ScNi2Ga/Si (111) metal-semiconductor junction by r2SCAN → interface energy E_int -0.18 J/m2
CuRhO2 (11-20) with a TaO2 (100) overlayer by r2SCAN+rVV10 → shortest interfacial contact distance 1.81 Å, dipole potential step across the interface 0.16 eV